{"compound": "Al2BaGa2", "space_group": "I4/mmm", "system": "in the unit cell of BaAl2Sn2", "method": "PBEsol", "N(E) within ~0.2 eV of E_F [states/eV per atom]": 0.464, "free-carrier plasma energy averaged over all directions [eV]": 4.375, "Drude plasma frequency for light polarized in the basal plane [eV]": 5.023, "intraband plasma energy for polarisation parallel to the c axis [eV]": 2.639, "direction-averaged ρλ [10⁻¹⁶ Ω m²]": 18.11, "resistivity–mean free path product in the basal plane [10⁻¹⁶ Ω m²]": 14.08}
{"compound": "h-BN", "space_group": "P63/mmc", "system": "at 2 GPa", "method": "rev-vdW-DF2", "remark": "doubtful", "c-axis component of the lattice thermal conductivity tensor at 300 K [W/mK]": 11.42, "experiment": "BN (hexagonal, P63/mmc) at ambient pressure: thermal conductivity 3 W/(m K) (along c, approximate value)"}
{"compound": "InSbSe2", "space_group": "Cm", "method": "PET-OMAD-S (machine-learned potential)", "bulk modulus B_0 [GPa]": 38}
{"compound": "NiRhSb", "space_group": "P4/nmm", "method": "r2SCAN", "lattice parameter a [angstrom]": 3.752, "unit-cell parameter c [angstrom]": 6.511, "mass density [g/cc]": 10.27, "mean distance to the closest neighbouring atom [angstrom]": 2.527}
{"compound": "Cl6KV", "space_group": "F-43m", "method": "PET-MAD-S 1.6 (machine-learned potential)", "cell volume per atom [Å³/atom]": 28}
{"compound": "CGe3HfSi3", "space_group": "R3m", "method": "HSE06", "E_form [eV/atom]": 0.0}
{"compound": "RuRh2Ga3", "space_group": "P4/mmm", "method": "LDA", "cell volume per atom [Å³/atom]": 13}
{"compound": "FrO4TaTl2", "space_group": "I-42m", "method": "r2SCAN", "remark": "without LO-TO splitting", "highest Γ-point phonon frequency [1/cm]": 824}
{"compound": "wurtzite InP", "space_group": "P63mc", "system": "-4.5% biaxial strain in the (10-10) plane, other dimensions held", "method": "GFN1-xTB (tight binding)", "strain energy per atom [meV atom⁻¹]": 60.38, "average of the two in-plane principal stresses (tension taken as positive) [GPa]": -8.872}
{"compound": "MnCr2Se4", "space_group": "P-1", "system": "-3% biaxial strain in the (001) plane, other dimensions held", "method": "PBEsol", "net spin moment [μB per atom]": 0.0}
{"compound": "AuCCoSr2", "space_group": "P4/mmm", "method": "HSE06", "bulk modulus B_0 [GPa]": 66}
{"compound": "CsTl2BiF6", "space_group": "R3", "method": "r2SCAN", "electron band mass [m_e]": 0.99}